DFT results

Calculations on the band of the torsion of OH bonded to Si (mixed with the motion of the slab's own bonds; one mode per cell) at the reacting site after the step O-H* + SiMe3Cl → O-SiMe3* + HCl on SiO2 (amorphous, surface OH: 4.1 nm⁻²) (simulation cell of 1.5 nm²) with r²SCAN+rVV10 (remark: one small patch, and a learned potential made the glass; the product may have lower forms; less sure, as it couples to atoms that were held) yield a contribution of the assigned motion to the band of 43 %.